Computed values

crystal; symmetry; case; experiment; functional; remark; result
As₂P₂S₇; P2₁/c, no. 14; (100) facet; -; r2SCAN+rVV10; -; ionization energy 6.55 eV
SnBe₇CdCu₁₆Si₇Te₃₂; Cm, no. 8; -; -; HSEsol; -; "density 5.79 g/cm³; energy above competing phases 28 meV/atom"
Ge3SeS2; Pnma; -; -; r2SCAN+rVV10; -; volume 21.9 Å³/atom
Al₂Ni₅O₈; Immm, no. 71; -; -; r2SCAN+U; -; "shear modulus 114 GPa; Young's modulus 287 GPa"
CuAgSrGeS₄; I-4, no. 82; (101) facet; -; r2SCAN+rVV10; perhaps lowered by a distortion; surface energy 0.63 J/m2
Pt₂Sb₃Te; P2₁, no. 4; -; -; r2SCAN+rVV10; -; net magnetic moment 0.00 μB/atom
Ni₇MgSi₄O₁₆; R-3m, no. 166; -; -; r2SCAN+U; -; "shear modulus 112 GPa; Young's modulus 288 GPa"
Heusler AlTaRu₂; Fm-3m, no. 225; -; -; r2SCANh; -; volume 14.4 Å³/atom
AuPd₂Er₅; Pnma, no. 62; -; -; r2SCAN; -; volume 24.3 Å³/atom
BiAc₃O; Pm-3m, no. 221; -; -; r2SCAN+rVV10; -; volume 29.4 Å³/atom
Ac₃Sb₂N; Pnma, no. 62; -; -; r2SCAN+rVV10; -; "shear modulus 29 GPa; Young's modulus 74 GPa"
In₂LiK₅NHS₅; Cc, no. 9; -; -; r2SCAN+rVV10; -; "depth of the self-trapped hole's level 1.57 eV; hole self-trapping energy 0.75 eV"
spinel iron(II) orthogermanate; -; -; bulk modulus 196 GPa; r2SCAN+U; -; bulk modulus 186 GPa
Sc₂CF₂; P-3m1, no. 164; -; -; r2SCAN; -; volume 12.5 Å³/atom
LaY2O4; R-3m; -; -; r2SCAN; the magnetic order is undecided; "largest atomic moment 0.12 μB; magnetisation 0.05 T; size of the spin polarisation at Fermi level 1 %"
AlOsFeV; F-43m, no. 216; neutral vacancy on the Al sublattice; -; r2SCAN; -; change of the net moment by a vacancy 3.11 μB
GaZn₃Ni₅As; R3m, no. 160; -; -; r2SCAN+rVV10; -; net magnetic moment 0.00 μB/atom
PbZrHf₂B₅; P-6m2, no. 187; -; -; r2SCAN; -; "mean surface energy of the equilibrium shape 0.62 J/m²; share of the equilibrium shape on its main form of face 83 %; flatness of the equilibrium shape 10.28; elongation of the equilibrium shape 1"
Ti4C2O; C2/m; -; -; r2SCAN; -; bulk modulus 193 GPa
Sb₃Te₂S; P-3m1, no. 164; neutral vacancy on the S sublattice, in the sulfur-rich limit; -; r2SCAN+rVV10; -; formation energy 1.87 eV
Li₃Cs₄SiSbAs₂Te; P2/m, no. 10; spin polarization neglected; -; r2SCAN+rVV10; -; formation energy -0.74 eV/atom
Dy3Ni3Cu; Cmcm; (021) surface, no spin; -; r2SCAN; -; surface energy 1.25 J/m2
Be₂Mo; I4/mmm, no. 139; -; -; r2SCAN; -; bulk modulus 179 GPa
Pd₆TaTi; P6₃/mmc, no. 194; (10-10) facet; -; r2SCAN; -; surface energy 1.86 J/m2